DFT results

RhAl intermetallic in Pm-3m, I bound to the Rh vacancy, I next to 8 Al and 6 Rh by RPBE on rescaled r2SCAN geometries (remark: not checked against measurements; the small cell strains the interstitial, raising its energy) → binding energy of interstitial I to the vacancy (positive if they attract, without zero-point energy) 5.75 eV, binding energy of interstitial I to the vacancy (positive if they attract, with zero-point energy from r2SCAN) 5.77 eV
OsAl intermetallic in Pm-3m, I bound to the Al vacancy, I next to 8 Os and 6 Al by RPBE on rescaled r2SCAN geometries (remark: not checked against measurements; the lowest interstitial has a host atom off its site, which may take a high barrier to reach; the small cell strains the interstitial, raising its energy; the lone vacancy reconstructs, with one Os atom moved from its own site to a site of Al) → binding energy of interstitial I to the vacancy (positive if they attract, without zero-point energy) 8.05 eV, binding energy of interstitial I to the vacancy (positive if they attract, with zero-point energy from r2SCAN) 8.05 eV